DFT results

formula & symmetry & system & functional & remark & frequency below which phonons carry 50% of the heat [THz] & cutoff phonon mean free path for 50% accumulation of κ$_{lat}$ [nm] \\
\hline
4H-carborundum & P6$_3$mc, hexagonal & Nb substitutional on Si (NbSi), 4H, Si(k) site, q = -1, 2 unpaired electrons, phonon scattering by free carriers neglected, 1e20 defects/cm³, T = 300 K, relaxation-time approximation & PBEsol (partly with r2SCAN force constants) + T-matrix and Boltzmann transport & the same calculation in r2SCAN missed its lab check on dopants that give free carriers; the defect's scattering is probably a little low; leaves out scattering by the defect's spin or reorientation; rough, as its electronic state depends on the k-points; sensitive to a small gap between the defect's levels & 2.4 & 1300 \\